[SevenNet-0 (machine-learned potential)] HfO4Zr (space group P21/m): mean atomic volume = 11.5 A^3/atom
[DFT (LDA)] AlGaIn3P5 (space group Cm): conduction-band effective mass = 0.09 m0